Computed values

1. VMoRh₁₀ [#44]: HSE06 average DOS within approximately ±0.4 eV of the Fermi level 0.788 states/eV per atom
2. ordered IrNiGe₀.₅Si₀.₅ [#99]: PBEsol volume per atom 13 Å^3/atom